| Crystal | Case | Theory | Remark | Result |
|---|---|---|---|---|
| adsorbed O atom on amorphous Al₂O₃ (7.2 OH/nm²) | surface coverage 0.90 /nm² | ωB97M-V//r2SCAN+rVV10 | not checked against measurements; one small patch, and a learned potential made the glass; the surface is metastable, as it has a lower form; at best metastable, as a reacted form is lower in r2SCAN+rVV10; a bond of the surface opens | electronic adsorption energy ΔE_ads, exothermic negative -1.75 eV; adsorption energy relative to ½ O₂ 0.93 eV |
| ZrCl4 adsorbed on fluorinated rutile SnO2(110), with 4.7 terminal F and 4.7 bridging F per nm² | coverage 0.78 per nm², intact | r2SCAN+rVV10 | not checked against measurements; partly dissociated, with a bond stretched by over 18%; depends on the slab's thickness; a bond of the surface opens | electronic adsorption energy ΔE_ads, exothermic negative -1.43 eV |
| H₂O-adsorbed α-cristobalite SiO₂ (101) surface, 4.9 single silanol groups/nm² | adsorbed without dissociation, 0.61/nm² | ωB97M-V//r2SCAN+rVV10 | the same calculation in r2SCAN+rVV10 missed its lab check | electronic adsorption energy ΔE_ads, exothermic negative -0.68 eV |
| C2H4 adsorbed on bare monoclinic HfO2(-111) | coverage 0.76 per nm², intact | HSE06-D3//r2SCAN+rVV10 | - | electronic adsorption energy ΔE_ads, exothermic negative -0.68 eV |
| AlMe3 adsorbed on a free monolayer of WS2 | coverage 0.72 per nm², intact | RPA@PBEsol//r2SCAN+rVV10 | not checked against measurements; counts from the monomer, though the vapour can be largely dimers | electronic adsorption energy ΔE_ads, exothermic negative -0.40 eV |
| SiCl₄/freestanding 1L-MoS₂ with V_S in the top S plane at a concentration of 1 per 16 sites of that plane | adsorbed without dissociation, 0.72/nm² | RPA+rSE@PBEsol//r2SCAN+rVV10 | not checked against measurements | electronic adsorption energy ΔE_ads, exothermic negative -0.41 eV |
| MgCp2 adsorbed on β-Si3N4(0001) with 6.0 OH and 6.0 NH per nm² | coverage 0.67 per nm², intact | RPBE-D3//r2SCAN+rVV10 | not checked against measurements; the surface is metastable, as it has a lower form | electronic adsorption energy ΔE_ads, exothermic negative -0.50 eV |
| F adatom on Mo(111) | - | RPBE//rev-vdW-DF2 | the same calculation in rev-vdW-DF2 missed its lab check | adsorbate binding energy (negative = attractive) -5.02 eV; formation energy (reference species: HF(g), H₂(g)) -1.34 eV |
| InMe3 adsorbed on Si(111), with one Cl on each top Si atom | adsorbed without dissociation, 0.87/nm² | HSE06-D3//r2SCAN+rVV10 | not checked against measurements; at best metastable, as a reacted form is lower in r2SCAN+rVV10 | electronic adsorption energy ΔE_ads, exothermic negative -0.49 eV |
| SiMe3(NMe2) adsorbed on Ir(111), with a quarter layer of O in fcc hollows (2×2) | coverage 0.98 per nm², intact | r2SCAN+rVV10 | not checked against measurements; at best metastable, as a reacted form is lower in r2SCAN+rVV10 | electronic adsorption energy ΔE_ads, exothermic negative -1.37 eV |
| AlCl* on W(110) | - | RPBE//rev-vdW-DF2 | the same calculation in rev-vdW-DF2 missed its lab check | adsorbate binding energy (negative = attractive) -2.52 eV; ΔE_f (vs. Al(s), HCl(g), H₂(g)) -2.18 eV |
| InMe3 adsorbed on bare monoclinic ZrO2(-111) | adsorbed without dissociation, 0.75/nm² | rev-vdW-DF2//r2SCAN+rVV10 | not checked against measurements | electronic adsorption energy ΔE_ads, exothermic negative -1.14 eV |
| SiI4 adsorbed on Si-terminated TaSi2(10-12) | - | optB88-vdW//rev-vdW-DF2 | the same calculation in rev-vdW-DF2 missed its lab check; some starts fell apart, so it may be short-lived | adsorbate binding energy (negative = attractive) -0.87 eV; formation energy E_f with respect to gaseous HI, SiH₄ and H₂ -3.61 eV |
| atomic Zn adsorbed on Ru(0001) precovered with 11.8 O per nm² | 1.02 nm² cell | rev-vdW-DF2 | this method missed its lab check on clean surfaces | adsorbate binding energy (negative = attractive) -0.69 eV; adsorption energy penalty vs. the clean surface (positive = weaker binding) 0.95 eV |
| atomic F adsorbed on bare tetragonal SrTiO3(001), SrO-ended | surface coverage 0.83 /nm² | RPBE-D3//r2SCAN+rVV10 | not checked against measurements; the real surface's reconstruction is left out | electronic adsorption energy ΔE_ads, exothermic negative -3.25 eV; adsorption energy relative to ½ F₂ -2.27 eV |
| SiCl₄ on an otherwise clean Nb(110) surface | adsorbed without dissociation, 0.81/nm² | vdW-DF2 | the same calculation in r2SCAN+rVV10 missed its lab check; at best metastable, as a reacted form is lower in r2SCAN+rVV10 | electronic adsorption energy ΔE_ads, exothermic negative -0.35 eV |
| HfCl4 adsorbed on chlorinated rutile TiO2(110), with 2.6 terminal Cl and 2.6 bridging Cl per nm² | coverage 0.87 per nm², intact | rev-vdW-DF2//r2SCAN+rVV10 | not checked against measurements; depends on the slab's thickness | electronic adsorption energy ΔE_ads, exothermic negative -0.81 eV |
| TMSCl on clean GaAs(110) | adsorbed without dissociation, 0.74/nm² | RPBE-D3//r2SCAN+rVV10 | the same calculation in r2SCAN+rVV10 missed its lab check | electronic adsorption energy ΔE_ads, exothermic negative -0.47 eV |
| HNMe2 adsorbed on bare TiN(100) | adsorbed without dissociation, 0.86/nm² | RPA@PBEsol//r2SCAN+rVV10 | not checked against measurements | electronic adsorption energy ΔE_ads, exothermic negative -1.00 eV |
| WCl₅/H/Si₀.₅Ge₀.₅(100)-(2×1) with 1 ML H, i.e. one H per surface dimer atom | adsorbed without dissociation, 0.82/nm² | HSE06-D3//r2SCAN+rVV10 | not checked against measurements; one random arrangement of the alloy | electronic adsorption energy ΔE_ads, exothermic negative -1.17 eV |
| MoO₂Cl₂/Ge(100)-p(2×2), clean surface with buckled dimers | adsorbed without dissociation, 0.78/nm² | HSE06-D3//r2SCAN+rVV10 | the same calculation in r2SCAN+rVV10 missed its lab check | electronic adsorption energy ΔE_ads, exothermic negative -1.65 eV |
| N₂O on an otherwise clean Cu(111) surface | adsorbed without dissociation, 1.14/nm² | vdW-DF2 | the same calculation in r2SCAN+rVV10 missed its lab check; at best metastable, as a reacted form is lower in r2SCAN+rVV10 | electronic adsorption energy ΔE_ads, exothermic negative -0.16 eV |
| AlH₂I adsorbed on the Al-terminated (110) surface of γ-TiAl | - | optB88-vdW//rev-vdW-DF2 | the same calculation in rev-vdW-DF2 missed its lab check; a bond is so stretched that an adsorbate may be little more than its pieces | adsorbate binding energy (negative = attractive) -2.19 eV; ΔE_f (vs. Al(s), HI(g), H₂(g)) -2.44 eV |
| Co(EtCp)2 adsorbed on Co(0001) | - | r2SCAN+rVV10//rev-vdW-DF2 | the same calculation in rev-vdW-DF2 missed its lab check | adsorbate binding energy (negative = attractive) -1.84 eV; ΔE_f (vs. Co(s), CH₄(g), H₂(g)) 14.47 eV |